Computed values

We ran TASK on B20 NiSi (P213) (+2.4% uniaxial strain along [111], other dimensions held) and found that its N(E) within ~0.2 eV of EF is 0.295 states/eV per atom.
When trigonal Ti2Ta3WC3 (P3m1, #156) is calculated with SOGGA, the N(E) within ~0.2 eV of EF is 0.644 states/eV per atom.
When trigonal Sn6O (P-31m, #162) is calculated with DFT-PBEsol, the N(E) within ~0.2 eV of EF is 0.578 states/eV per atom, the c11 is 53.09 GPa, the c12 is 59.98 GPa, the c13 is 57.91 GPa, the c33 is 63.32 GPa and the c44 is -1.36 GPa.
When tetragonal TiNbIn2 (P4/mmm, #123) is calculated with DFT (r2SCAN), the N(E) within ~0.2 eV of EF is 0.499 states/eV per atom, the average Fermi velocity is 4.727 10⁵ m/s, the ħω_p (directional average) is 4.247 eV, the ab-plane unscreened plasma frequency is 4.412 eV, the Drude ħω_p (c-axis component) is 3.896 eV and the ⟨ρλ⟩ (orientational average) is 14.74 10⁻¹⁶ Ω m².
We ran mBEEF on rhombohedral KRhF6 (R-3, #148) and found that its N(E) within ~0.2 eV of EF is 0.673 states/eV per atom, its degree of spin polarisation around EF is -100 % and its largest local spin magnetic moment μ_spin is 1.218 Bohr magnetons.
When cubic Pt3Al (biaxially strained by -2.4% in the (001) plane) is calculated with MS2, the N(E) within ~0.2 eV of EF is 0.633 states/eV per atom and the average Fermi velocity is 3.875 10⁵ m/s.
We ran AM05 on tetragonal ScHfCu4 (P4/mmm, #123) and found that its N(E) within ~0.2 eV of EF is 0.440 states/eV per atom.
We ran sX-LDA on trigonal Ge3S4Te2 (P3m1, #156) (using the Sn3S4Te2 cell parameters) and found that its N(E) within ~0.2 eV of EF is 0.319 states/eV per atom.
We ran MS2 on cubic zirconium monogermanide (Fm-3m, #225) and found that its N(E) within ~0.2 eV of EF is 0.240 states/eV per atom and its average Fermi velocity is 4.720 10⁵ m/s.
When orthorhombic Zr4CN (Cmmm, #65) (biaxially strained by -2% in the (010) plane) is calculated with optB86b-vdW, the N(E) within ~0.2 eV of EF is 0.623 states/eV per atom, the E_strained − E_unstrained is 15.90 meV atom⁻¹ and the average in-plane normal stress (+ tensile, − compressive) is -7.808 GPa.
When cubic iron monosilicide (Pm-3m, #221) (under 9 GPa) is calculated with DFT (LDA), the N(E) within ~0.2 eV of EF is 0.358 states/eV per atom and the average Fermi velocity is 2.165 10⁵ m/s.
When tetragonal Hf6Ga2C (P4/mmm, #123) (using the Ti6Ga2C cell parameters) is calculated with DFT (LDA), the N(E) within ~0.2 eV of EF is 0.610 states/eV per atom.